DFT-r2SCAN gives Cu4MnY [F-43m, no. 216] a volume per atom of 15 Å3/atom. DFT-HSE06 predicts that Al2Ge2HgO6 [P-31m, no. 162] has a volume per atom of 16 Å3/atom.